First-principles data

We ran PBEsol+U on Pb3HfTi2O9 (Cmmm) (remark: doubtful) and found that its harmonic average of the effective mass of holes over crystal directions is 0.457 m_0.